{"compound": "Ba2Ag2SeTeF2", "space_group": "P4mm, No. 99", "system": "-1.5% isotropic strain within the (100) plane", "method": "HSE06 hybrid DFT", "mean atomic volume [Å³ per atom]": 23}